At the AM05 level, Tl substituting for In in Ag2InBSe4 (I-4) (1 in 4) shows a computed largest Eg near the Fermi energy of 0.345 eV and a computed occupied-unoccupied gap of 0.345 eV.
According to r²SCAN, Cu2AgY3(110) (P4/mmm, tetragonal) (film 4.9 angstroms in thickness) has a WF of 3.20 eV.
According to r²SCAN, PdCoGe2Si2(11-20) (R3m, rhombohedral) (film 5.9 angstroms in thickness) has a WF of 4.83 eV.
According to PET-OMat-S (machine-learned potential), GaZnMg4 (P4/mmm, tetragonal) has a bulk modulus K of 41 GPa.
According to r²SCAN, CoPTe(010) (P2_1/c, monoclinic) (film 11.5 angstroms in thickness) has a surface energy σ of 1.06 J/m^2.
According to vdW-DF-C09, MoMgF6 (C2/m, monoclinic) (remark: without LO-TO splitting) has a highest optical phonon frequency at Γ of 623 cm-1.
At the r²SCAN level, a thin (110)-oriented layer of AgPd2Sb (thickness ≈ 9 Å, indices referred to the ordered cell, Li substituted for the outermost Ag) shows a WF of 4.13 eV.
At the TPSS level, CaAu7 (Fm-3m) shows a N(E) within ~0.4 eV of EF of 0.335 states/eV per atom.
According to HSE06, PdCsO6I(11-20) (P312, trigonal) (film 7.7 angstroms in thickness) has a computed energy band gap of 1.93 eV.
At the r²SCAN level, As substituting for Ge (next to 4 Ni, 4 Pd and 1 Ti) in TiPdNi2Ge2 (P4mm) (1 in 8) shows a substitutional energy of -0.44 eV.
According to GGA-PBEsol, ordered Ga0.6Al0.4As0.4Sb0.6(100) (I-4m2, tetragonal) (film 8.4 angstroms in thickness) (remark: doubtful: the cells may differ in a second way, such as a distortion that only some of them made, so their differences needn't come from the stated change) has an ionisation energy of 4.71 eV.
According to LDA, Al5InSb6 (Pm, monoclinic) has a computed largest Eg near the Fermi energy of 1.044 eV and a computed occupied-unoccupied gap of 1.044 eV.
At the r²SCAN level, a nanosheet of PdMnO4 (C2/m, monoclinic) (2 monolayers) (remark: not the ground state) shows a computed energy band gap of 1.46 eV.
According to HSE06, Mo5V4(110) (I4/mmm, tetragonal) (film 12.9 angstroms in thickness) has a N(E) within ~0.2 eV of EF of 0.597 states/eV per atom.
According to LDA, NbSn2 (I4/mmm) (remark: doubtful: it includes the strain energy of another functional's geometry) has a ΔEf of -0.17 eV atom⁻¹.
According to LDA, Sn5AlZn6Zr4 (Fmmm, orthorhombic) (remark: doubtful: it includes the strain energy of another functional's geometry) has an enthalpy of mixing ΔH_mix from the Pmmm end members Zr2Zn3Al3 and Zr2Zn3Sn3 of -2.876 meV per atom.